Simulation summary

rhombohedral Fe3TeO6 (R3, #146) by DFT (PBEsol) -> density of states within about 0.2 eV of the Fermi level 0.700 states/eV per atom, spin polarisation near the Fermi level -48.16 %, largest spin moment on one atom 3.592 μB
CoCu (C2/m), C2/m order by DFT (PBE) -> density of states within about 0.4 eV of the Fermi level 0.952 states/eV per atom, spin polarisation near the Fermi level -63.86 %, largest spin moment on one atom 1.620 μB, energy relative to the Cm order -8.570 meV/atom